DFT results

r²SCAN+rVV10 gives wurtzite AlN with Be on 4.17% of the cation sites and Hf on 4.17% of the cation sites (stress-free, one quasi-random Al44Be2Hf2N48 cell) (remark: not checked against measurements) a lattice constant a of 3.116 Å and a c-axis lattice parameter of 4.967 Å. ωB97X-D3(BJ) predicts that gaseous MoCpH(CO)⁻ (doublet, anion of: carbonyl(cyclopentadienyl)hydridomolybdenum) (remark: a ground state's spin is unsure) has a vibrational zero-point energy of 2.666 eV. HSE gives a F_C-V_Si pair in 4H-silicon carbide (4H polytype, charge -2, spin 1/2, on the hexagonal site of Si and the quasi-cubic site of C, about C1 symmetry, nucleus: Si with 4 C at 1.83 to 1.91 Å, 1.83 Å from the atom with the most spin) (remark: the isotropic part lacks core polarization) an eigenvalue of A(²⁹Si) closest to zero of 30.6 MHz, a ²⁹Si A-tensor principal component of second-largest magnitude of 31.0 MHz and a largest-magnitude principal component of A(²⁹Si) of 33.1 MHz. r²SCAN+rVV10 gives one Sr atom on free-standing monolayer 1H-WS2 with one S vacancy in the upper face (remark: not checked against measurements; assumes that the spin changes freely) a penetration barrier from above, relative to the landing site of 10.35 eV and an out-of-plane diffusion barrier across the sheet from the bottom side, from the landing site of 8.80 eV. HSE gives a threefold-coordinated Ge defect (bonded to three Ge) to which F is added, near the interface of SiO₂ on (001)-oriented Ge (0.7 Å from interface 1 on the Ge side) (remark: one site in one model; shallow levels aren't counted; a lower structure may be missing) an equilibrium charge state for any Fermi level position in the Ge gap of 0.00 e. LC-ωPBE-D3(BJ)/SMD//B3LYP-D4 gives the aqueous oxidation of the Ge-Si bond of GeH(GeH3)2-SiH3 (a cluster model of SiGe) by H2O2 (3 further explicit waters, etchant at 1 mol/L, multistep oxidation) (remark: this method missed its lab check; the change with temperature is unreliable; ωB97M-V's barriers for Ge and SiGe are far above those from measured etch rates) a log10(k_Eyring/s⁻¹) per bond at 80 °C with 1 mol/L etchant of -11.2. GGA-PBEsol predicts that tetragonal (P42/nmc) ZrO2 with N on 3.12% of the anion sites and compensating vacancies on 1.56% of the O sites (stress-free, Zr32O61N2 cell) (remark: not checked against measurements) has a smallest pseudocubic lattice constant of 5.072 Å, an intermediate pseudocubic lattice parameter of 5.076 Å and a longest pseudocubic axis of 5.159 Å. ωB97M-V//r²SCAN+rVV10 gives acetic acid adsorbed on fluorinated α-Al2O3(0001), with 15.3 bridging F per nm² (intact molecule, surface coverage 0.73 nm^-2) (remark: not checked against measurements) an E_slab+ads − E_slab − E_ads,free of -0.31 eV. LAK on r²SCAN geometries gives an O atom (bonded to 3 Ga; 3.51 Å from the defect) at interstitial H (charge +1; as a hydroxyl; nearest metals Ga at 2.5 Å, In at 2.7 Å, Ga at 2.8 Å, In at 3.1 Å and Ga at 3.2 Å) in amorphous mixed oxide of indium, gallium and zinc in the atomic proportions 1:4:1 (remark: such values missed their lab check; a learned potential made the glass) an oxygen-17 quadrupolar coupling C_Q of 6.13 MHz. HSE06 (relaxed in HSE06) + transition-state theory with r²SCAN prefactors gives an interstitially incorporated H₂ molecule in amorphous gallium-zinc oxide (Ga:Zn molar ratio of 1:1) (mean of void-adjacent sites) (remark: a learned potential made the glass; not checked against measurements) a decimal logarithm of the lowest-barrier H₂ hopping rate per second at 100 °C, charge 0 of 1.6, a decimal logarithm of the lowest-barrier H₂ hopping rate per second at 250 °C, charge 0 of 4.6 and a decimal logarithm of the lowest-barrier H₂ hopping rate per second at 400 °C, charge 0 of 6.3. rev-vdW-DF2 gives the reaction Mo(CH2CHCH2)Cp(CO)2* → Mo(CH2CHCH)Cp(CO)2* + H* on Mo(110) precovered with 1.1 (Cp) per nm² (periodic surface cell of 1.75 square nanometres) (remark: this method missed its lab check on clean surfaces' barriers) a transition-state energy referenced to the vapour-phase reactant of -4.54 eV and a ΔE_TS relative to the clean surface (gas-phase reference for both) of -0.16 eV. r²SCAN predicts that a Zn atom (with a share of the trapped electrons; neighbours O at 1.91, 2.02 and 2.07 Å; nearest metal Zn at 2.58 Å; 1.79 Å from the defect) at an O vacancy (charge 0; the missing O was bonded to 1 In and 3 Zn; nearest metals Zn at 1.7 Å, Zn at 1.8 Å, Zn at 2.1 Å, In at 2.2 Å and Zn at 2.9 Å) in a-In-Zn-O (cation ratio In:Zn = 1:5) (remark: such values missed their lab check; a learned potential made the glass; it may ionize in a larger cell) has a ⁶⁷Zn C_Q of -16.7 MHz and an asymmetry parameter of the nuclear quadrupole interaction of 0.68.